Computed values

Within DFT-LDA, Ge₂S₃SbScSe₂ in Cm (remark: doubtful: it includes the strain energy of another functional's geometry) is found to have a mixing enthalpy with respect to Cm ScGe₂SbSe₅ and Cm ScGe₂SbS₅ of 6.508 meV per atom.